Calculated properties

OH- and NH-terminated β-Si$_3$N$_4$(0001) (6.0 OH/nm², 6.0 NH/nm²), reaction [C4H12NSi]* + Ru(tmm)(CO)3 → [C4H12NSi]Ru(tmm)(CO)2* + CO (Ru(tmm)(CO)3 = tricarbonyl(trimethylenemethane)ruthenium) at a full inhibitor layer of bis(dimethylamino)dimethylsilane (bound by SiMe2(NMe2)2 + H* → SiC4H12N* + C2H7N; 2.0 per nm²), 1.50 nm² of surface per supercell / rev-vdW-DF2//r2SCAN+rVV10 (remark: not checked against measurements; the slab has a lower form) / reaction energy from the separated reactants to the adsorbed products 0.84 eV / ΔE$_{rxn}$ (separated reactants → separated products) 0.96 eV
the reaction CH3C(CH2)N* → CH3C(CH)N* + H* on Mo(321) / RPBE//rev-vdW-DF2 (remark: not checked against measurements) / ΔE of reaction with adsorbates at infinite separation -0.68 eV
the reaction Al(CH3)Cl* → AlCl* + CH3* on Al-terminated Al3Ti(110) / r2SCAN+rVV10//rev-vdW-DF2 (remark: this method puts whole depositions too far uphill) / ΔE of reaction with adsorbates at infinite separation 0.56 eV
amorphous Al$_2$O$_3$ surface bearing 7.2 OH groups per nm², reaction CF3COOH → C2O2F3* + H*, 1.11 nm² of surface per supercell / optB88-vdW//r2SCAN+rVV10 (remark: not checked against measurements; one patch of a glass that a learned potential made; the slab has a lower form) / reaction energy before product desorption, relative to the separated reactants, with the surface annealed -1.72 eV
surface reaction Al(CH$_3$)$_2$_ads → Al(CH$_3$)_ads + CH$_3$_ads over Ru(10$\bar{1}$5) / r2SCAN+rVV10//rev-vdW-DF2 (remark: this method puts whole depositions too far uphill) / ΔE of reaction with adsorbates at infinite separation -0.41 eV
the reaction RuCl3* → RuCl2* + Cl* on Ru/Si-terminated CsCl-type RuSi(110) / optB88-vdW//rev-vdW-DF2 (remark: this method puts whole depositions too far uphill) / ΔE of reaction with adsorbates at infinite separation -0.13 eV
fluorinated silica glass (SiOF) at 7 at.% F (simulated as Si$_{36}$F$_8$O$_{68}$), reaction Si-O + H2 → Si-H + H-O of one molecule with one Si-O bond, single typical site: bond length 1.62 Å, Si under attack with 4 O neighbors, departing O with 2 Si neighbors and a bond angle of 128° / r2SCAN+rVV10 (remark: this method missed its lab check on reaction energies; the glass is a bond-switching model) / reaction energy relative to the gas-phase molecule and the pristine glass (negative = exothermic) 1.24 eV
Si$_{0.5}$Ge$_{0.5}$(100)-(2×1) with one H per dimer atom, etch step (*Ge)2GeH2 + H(g) → (*Ge)GeH3 + *Ge• (H• breaking the Ge-Ge back bond; once the site has reacted with 1 H2), periodic surface cell, 1.22 nm² in area / rev-vdW-DF2//r2SCAN+rVV10 (remark: not checked against measurements; one random arrangement of the alloy) / reaction energy ΔE$_r$ from the isolated reactants to the product -1.22 eV